Calculated properties

LAK + Landauer transport run on asymmetric 43.2° grain boundary (5 -8 4)/(-10 -2 1) (Σ35) in fcc Cu (remark: the same calculation in r2SCAN missed its lab check; a form of nearly equal energy has another resistance) finished: specific resistance = 0.184 fΩ m², mean electron reflection probability = 17.2 %, Landauer conductance per area = 0.9335 ×10¹⁵ S/m²
LAK + Landauer transport run on Σ99 (771)[1-10] symmetric tilt grain boundary in rock-salt TiN (remark: the same calculation in r2SCAN missed its lab check on pure metals' clean boundaries; a lower structure may exist) finished: specific resistance = 0.492 fΩ m², mean electron reflection probability = 38.4 %, Landauer conductance per area = 0.7808 ×10¹⁵ S/m²
r2SCAN + Landauer transport run on bcc Mo(110) / about 7 Å of melt-quenched MoO2 / hcp Ru(0001) junction, mean of 3 small samples, listed from the bottom up, matched at 14:15 surface cells, strained by up to 1.4%, each crystal's close-packed rows turned from the last one's by 11° (remark: this method missed its lab check on sharp joins of pure metals; a learned potential made the glass; the film has reacted with the leads) finished: specific resistance = 10.7 fΩ m²
PBEsol + Landauer transport run on asymmetric 48.2° grain boundary (5 -7 1)/(-1 -1 1) (Σ15) in fcc Ir (remark: the same calculation in r2SCAN missed its lab check) finished: specific resistance = 0.581 fΩ m², mean electron reflection probability (incident from the (5 -7 1) grain) = 54.9 %, mean electron reflection probability (incident from the (-1 -1 1) grain) = 51.9 %, Landauer conductance per area = 0.9204 ×10¹⁵ S/m²
PBEsol + Landauer transport run on B20 CoSi(001) homojunction at an interfacial O coverage of 28.6 atoms nm⁻², listed from the bottom up, close-packed rows parallel (remark: the same calculation in r2SCAN missed its lab check on sharp joins of pure metals; an idealized interface; may not be converged; sensitive to the cell, as the crystal has few channels; tunneling, so only an order of magnitude; its magnetic state is unsure; a lower structure may exist) finished: specific resistance = 2200 fΩ m², mean electron reflection probability = 99.4 %, Landauer conductance per area = 0.0004516 ×10¹⁵ S/m²
PBEsol with spin–orbit coupling + Landauer transport run on the bcc W(110) / FeB-type TiSi(010) junction, listed from the bottom up, matched at 9:2 surface cells, strained by up to 2.5%, each crystal's close-packed rows turned from the last one's by 4° (remark: the same calculation in r2SCAN missed its lab check on sharp joins of pure metals; an idealized interface) finished: specific resistance = 5.46 fΩ m², mean electron reflection probability (incident from the lower W) = 83.3 %, mean electron reflection probability (incident from the upper TiSi) = 52.5 %, Landauer conductance per area = 0.1243 ×10¹⁵ S/m²
r2SCAN + Landauer transport run on (11-24)[1-100] symmetric tilt grain boundary of hcp Ru (remark: this method missed its lab check; may not be converged) finished: specific resistance = 0.741 fΩ m², mean electron reflection probability = 56.6 %, Landauer conductance per area = 0.7645 ×10¹⁵ S/m²
LAK + Landauer transport run on CsCl-type RuAl(110) / C11b WSi2(110) junction, listed from the bottom up, matched at 11:8 surface cells, strained by up to 2.1%, each crystal's close-packed rows turned from the last one's by 13° (remark: the same calculation in r2SCAN missed its lab check on sharp joins of pure metals; an idealized interface; sensitive to the cell, as the crystal has few channels) finished: specific resistance = 10.6 fΩ m², mean electron reflection probability (incident from the lower RuAl) = 95.0 %, mean electron reflection probability (incident from the upper WSi2) = 47.0 %, Landauer conductance per area = 0.06701 ×10¹⁵ S/m²
LDA + Landauer transport run on CsCl-type NiAl(110)–N–CsCl-type NiAl(110) junction with 12.1 N atoms per nm², listed from the bottom up, close-packed rows parallel (remark: the same calculation in r2SCAN missed its lab check on sharp joins of pure metals; an idealized interface; its magnetic state is unsure; a lower structure may exist) finished: specific resistance = 3.06 fΩ m², mean electron reflection probability = 75.9 %, Landauer conductance per area = 0.2485 ×10¹⁵ S/m²
PBEsol + Landauer transport run on the Σ59 (553)[1-10] symmetric tilt grain boundary in rock-salt TiC (remark: the same calculation in r2SCAN missed its lab check on pure metals' clean boundaries) finished: specific resistance = 13.3 fΩ m², mean electron reflection probability = 81.3 %, Landauer conductance per area = 0.06099 ×10¹⁵ S/m²
PBEsol + Landauer transport run on melt-quenched TaN film of about 20 Å thickness between two fcc Rh(111) crystals, the lowest in energy of 3 small samples, listed from the bottom up, close-packed rows parallel, the two leads twinned (remark: the same calculation in r2SCAN missed its lab check on sharp joins of pure metals; a learned potential made the glass) finished: specific resistance = 7.88 fΩ m², mean electron reflection probability = 94.5 %, Landauer conductance per area = 0.1199 ×10¹⁵ S/m²
PBEsol + Landauer transport run on junction of two bcc Mo(110) electrodes separated by O at 21.4 atoms per nm², listed from the bottom up, close-packed rows parallel (remark: the same calculation in r2SCAN missed its lab check on sharp joins of pure metals; an idealized interface; a lower structure may exist) finished: specific resistance = 3.05 fΩ m², mean electron reflection probability = 78.4 %, Landauer conductance per area = 0.2575 ×10¹⁵ S/m²